Simulation summary

| compound | space group | system | functional | work function Φ [eV] | experiment |
|---|---|---|---|---|---|
| (111)-oriented LaPdSiN surface | P4/nmm | Si termination above LaN | r2SCAN | 3.21 | - |
| CaPtSi3 | I4mm | (001) surface, ending in Ca over Si | r2SCAN | 2.32 | - |
| (10-10)-oriented Sc2Al surface | P6_3/mmc | a half-occupied layer of Sc termination above ScAl | r2SCAN | 3.42 | - |
| (100)-oriented SrAu2Al surface | Pnma | Au termination above SrAu | r2SCAN | 3.55 | - |
| (111)-oriented FeSi-type CoSi surface | - | a half-occupied layer of Si termination above Co | r2SCAN | 4.83 | CoSi (P213): work function 4.87 eV (polycrystal) |
| (110)-oriented antiperovskite MgCo3C surface | - | MgCoC termination above 2 Co | r2SCAN | 3.73 | - |
| (100)-oriented Mg5Zn surface | P4/mmm | 3 Mg termination above Mg2Zn | r2SCAN | 3.62 | - |
| (10-11)-oriented Tb3Co11B4 surface | P6/mmm | TbCo3B termination above Co | r2SCAN | 3.86 | - |
| CaNiSi2 | Cmcm | (010) surface, ending in half a plane of Ca over Ni | r2SCAN | 2.25 | - |
| (100)-oriented Sr3Al2Ge4 surface | C2/m | SrGe termination above AlGe | r2SCAN | 3.29 | - |
| Dy5Tl3 | P63/mcm | (0001) surface, ending in Dy3Tl3 over 2 Dy | r2SCAN | 3.76 | - |
| (011)-oriented Sr2Ti2O5 surface | Imma | a half-occupied layer of Ti termination above O, Sr, TiO2, O, Sr and TiO2 | r2SCAN | 2.45 | - |
| TbAl2 | Fd-3m | (100) surface, ending in half a plane of Al over Tb | r2SCAN | 3.59 | - |
| (101)-oriented RuIr3O8 surface | Immm | a half-occupied layer of Ru termination above O | r2SCAN | 4.89 | - |
| (001)-oriented MAB phase Mn2AlB2 surface | - | AlB2 termination above 2 Mn | r2SCAN | 4.95 | - |
| (101)-oriented orthorhombic Sr2Si surface | - | Sr termination above SrSi | r2SCAN | 2.23 | - |